Simulation summary

- MgB (R$\bar{3}$m, #166), (11$\bar{2}$0) facet, 7.8 Å thick film: GGA-PBEsol surface energy 1.71 J/m2
- Hf$_{2}$S$_{3}$ (C2/m, #12), (010) facet, 5.3 Å thick film: r²SCAN surface energy 0.70 J/m2
- CdSn3Te4 (P4/mmm), (110) surface, 6.2 Å film: HISS ionization energy 4.48 eV
- ordered Sn$_{0.5}$Ge$_{0.5}$Se$_{0.5}$Te$_{0.5}$ (Pm, #6): rev-vdW-DF2 (remark: doubtful: the gap is so narrow that the bands may be inverted) mean electron effective mass 0.20 m_e
- NiPt$_{4}$V$_{3}$ (Pmmm, #47), neutral vacant Pt site (Va$_{Pt}$) (next to 4 Ni, 4 Pt and 4 V), 32-atom simulation cell, with respect to the elemental phases: r²SCAN formation energy 2.67 eV
- Ga4Al2N5As (P3m1), C substituting for N (site 5 of 5), 1 in 15: LDA density of states within about 0.4 eV of the Fermi level 0.050 states/eV per atom
- Ni$_{5}$PdPt$_{4}$ (P4/mmm, #123): EAM (force field) volume 12.7 Å³/atom
- Sn$_{2}$NiMg (Cmmm, #65), substitutional Pd on the Ni site (Pd$_{Ni}$), 1 out of 9: GGA-PBEsol substitution energy -0.76 eV
- monoclinic LiMgPd₆Sr₆ (#12): GGA-PBEsol computed band gap 0.00 eV
- La$_{3}$NTe$_{3}$ (C2/m, #12), substitutional C on the N site (C$_{N}$), 1 out of 4: GGA-PBEsol (remark: doubtful: the moment doesn't fit the electron count, so bands are partly filled on this k-mesh) computed widest gap near the Fermi level 0.608 eV, computed gap between filled and empty levels 0.000 eV
- ScSrP (P4/nmm, #129): r²SCAN formation energy -1.06 eV/atom
- PdRuAs (F$\bar{4}$3m, #216), (110) facet, 8.1 Å thick film: HSE density of states within about 0.2 eV of the Fermi level 0.447 states/eV per atom
- Ca2Pd3Sb (P63/mmc), (10-10) surface, 14.5 Å film: LDA work function 2.61 eV
- ordered Mg$_{0.5}$Cd$_{0.25}$Hg$_{0.25}$Se (I$\bar{4}$, #82): GGA-PBEsol formation energy -0.79 eV/atom
- ordered CdS$_{0.6}$Se$_{0.4}$ (Imm2, #44): GGA-PBEsol computed widest gap near the Fermi level 0.662 eV, computed gap between filled and empty levels 0.662 eV
- La7Bi3N2 (I4/mmm), neutral La vacancy (site 3 of 3), 24-atom cell, from the pure elements: r²SCAN formation energy 1.25 eV
- InK$_{6}$Te$_{4}$Cl (P6$_{3}$mc, #186), substitutional Sb on the Te site (Sb$_{Te}$) (4-fold site), 1 out of 8: MS0 net spin moment of the cell 1 μB, largest spin moment on one atom 0.270 μB
- In$_{2}$SSe$_{2}$, atomically thin sheet: TASK ionization energy 6.63 eV
- HfTaSe2Te2 (P-1), neutral Te-on-Se antisite (next to 2 Hf and 1 Ta), 24-atom cell, from the pure elements: optPBE-vdW (remark: doubtful: it includes the strain energy of another functional's geometry) formation energy 0.91 eV
- cinnabar HgTe, substitutional Ge on the Te site (Ge$_{Te}$), Ge doping level: 8.33%: mTASK computed widest gap near the Fermi level 0.540 eV, computed gap between filled and empty levels 0.517 eV; vs measured: undoped HgTe (phase not stated): band gap 0.0 eV (zero-gap material)
- WK$_{3}$S$_{4}$ (I$\bar{4}$3m, #217), (001) facet, 19.0 Å thick film: TASK (remark: doubtful) density of states within about 0.2 eV of the Fermi level 0.981 states/eV per atom
- FeRb$_{2}$F$_{5}$ (P4/mmm, #123): PBEsol+DMFT (remark: not the ground state) largest lasting moment of a d shell in the paramagnet 4.794 μB, largest instantaneous moment of a d shell 4.813 μB
- ZrHfLaKO$_{6}$ (Cm, #8): GGA-PBEsol formation energy -3.20 eV/atom
- InAl4N5 (I-4), (100) surface, 3.5 Å film: MGGAC electron affinity 5.00 eV